Task: estimate the r2SCAN meta-GGA result for Rh5Ga2Sb (Pbam).
Answer: net spin moment (with spin-orbit coupling) 0.17 μB per formula unit

Q: What does r2SCAN meta-GGA give for HfCr3Ge2 (P63/mmc)?
A: The net spin moment (with spin-orbit coupling) is 2.01 μB per formula unit.

Task: estimate the r2SCAN meta-GGA result for La2Y4Sn3O2 (I4/mmm).
Answer: net spin moment (with spin-orbit coupling) 1.06 μB per formula unit

Q: What does r2SCAN meta-GGA give for Ti3V3Au2 (Pmm2)?
A: The net spin moment (with spin-orbit coupling) is 0.71 μB per formula unit.

Q: What does r2SCAN meta-GGA give for La6AuN (R-3)?
A: The net spin moment (with spin-orbit coupling) is 1.89 μB per formula unit.

Task: estimate the r2SCAN meta-GGA result for Sc4AuC2As (P-6m2).
Answer: net spin moment (with spin-orbit coupling) 0.12 μB per formula unit

Q: What does r2SCAN meta-GGA give for Y2Ta4Al3C3 (C2/c)?
A: The net spin moment (with spin-orbit coupling) is 0.72 μB per formula unit.

Q: What does r2SCAN meta-GGA give for La3Rh6Sb2 (Im-3m)?
A: The net spin moment (with spin-orbit coupling) is 0.47 μB per formula unit.